At the r2SCAN+rVV10 level, a-La2O3-Y2O3 (39 mol% Y2O3, balance La2O3) (remark: a learned potential made the glass) shows a harmonic cV at 100 K of 0.181 J/(g K), a harmonic cV at 150 K of 0.259 J/(g K), a harmonic cV at 200 K of 0.311 J/(g K), a harmonic cV at 250 K of 0.345 J/(g K), a harmonic cV at 300 K of 0.368 J/(g K) and a harmonic cV at 400 K of 0.394 J/(g K).
At the r²SCAN level, Mo77Cu23 metallic glass (remark: a learned potential made the glass; some cells are partly ordered) shows a harmonic cV at 500 K of 0.276 J/(g K) and a harmonic cV at 600 K of 0.278 J/(g K).